Formula & System & Method & Remark & Result \\
\hline
a free-standing (101) film of 12 cation layers cut from polar orthorhombic (Pca21) HfO2 & polar axis c, 1×2 cell, with 1 × (O²⁻ added on the positive face and O²⁻ taken off on the negative face) per 73 Å² cell & one-shot HSE06 on r2SCAN+rVV10 orbitals and geometries & not checked against measurements; the k-mesh can miss a band edge & electron affinity (from the bulk band edge, polarization's positive face) 1.85 eV; electron affinity (from the bulk band edge, polarization's negative face) 1.03 eV \\
free-standing (110) slab of monoclinic (P21/c) ZrO$_{2}$ with 8 cation layers & surface peroxide formed by adding 3 O to each face of the 39 Å² cell & r2SCAN+rVV10 & not checked against measurements; the k-mesh can miss a band edge & electron affinity (from the bulk band edge, mean of both faces) 3.74 eV \\
a free-standing (011) film of 8 cation layers cut from monoclinic (P21/c) Hf0.5Zr0.5O2 & Hf and Zr in alternate planes, at +1.5% biaxial strain, bare & one-shot HSE06 on r2SCAN+rVV10 orbitals and geometries & not checked against measurements; the k-mesh can miss a band edge & electron affinity (from the bulk band edge, face with the higher vacuum level) 1.56 eV; electron affinity (from the bulk band edge, face with the lower vacuum level) 1.52 eV \\
6-cation-layer rutile (P42/mnm) SnO$_{2}$(100) slab in vacuum & adsorbate-free & one-shot HSE06 on r2SCAN+rVV10 orbitals and geometries & not checked against measurements; a one-shot gap may be too wide; the k-mesh can miss a band edge & electron affinity (mean of both faces) 6.14 eV; calculated band gap (counting any surface states) 3.06 eV \\
free-standing (0001)-cut membrane of corundum-structured Al$_{2}$O$_{3}$ (R-3c) comprising 8 cationic layers & both surfaces with 1 × (2 Cl in place of one O) per 20 Å² cell each, indexed to a 4.8 Å × 4.8 Å × 13.0 Å cell & r2SCAN+rVV10 & not checked against measurements; the k-mesh can miss a band edge & electron affinity (from the bulk band edge, mean of both faces) 2.86 eV \\
unsupported (100) thin film of β-phase (C2/m) Ga$_{2}$O$_{3}$ with a thickness of 6 cation layers & indexed on a 12.2 × 3.0 × 5.8 Å cell, 2×1 cell, with 1 × (O replaced by 2 Cl) on each face per 35 Å² cell & r2SCAN+rVV10 & not checked against measurements; the k-mesh can miss a band edge & electron affinity (from the bulk band edge, mean of both faces) 6.25 eV \\
free-standing rock-salt (Fm-3m) MgO(110) slab with 10 cation layers & 2×2 supercell, 2 NH$_{3}$ adsorbed on each surface per 50 Å² cell & r2SCAN+rVV10 & not checked against measurements; sensitive to the arrangement of H; the k-mesh can miss a band edge & electron affinity (from the bulk band edge, mean of both faces) 0.02 eV \\
free-standing (001)-oriented anatase TiO$_{2}$ film (I41/amd, 5 cation layers thick) & adsorbate-free & one-shot HSE06 on r2SCAN+rVV10 orbitals and geometries & not checked against measurements; one-shot gaps come out too wide in this compound; the k-mesh can miss a band edge & electron affinity (mean of both faces) 3.71 eV; calculated band gap (counting any surface states) 3.76 eV \\
a free-standing (01-11) film of 6 cation layers cut from hexagonal (P-3m1) La2O3 & indexed on a 3.9 × 3.9 × 6.1 Å cell, 2×1 cell, with 3 × (O replaced by NH) on each face per 55 Å² cell & r2SCAN+rVV10 & not checked against measurements; sensitive to the arrangement of H; the k-mesh can miss a band edge & electron affinity (from the bulk band edge, mean of both faces) 0.94 eV \\
6-cation-layer rutile (P42/mnm) GeO$_{2}$(101) slab in vacuum & 2×1 supercell, 2 H$_{2}$O adsorbed on each surface per 46 Å² cell & one-shot HSE06 on r2SCAN+rVV10 orbitals and geometries & not checked against measurements; sensitive to the arrangement of H; the k-mesh can miss a band edge & electron affinity (from the bulk band edge, mean of both faces) 4.50 eV \\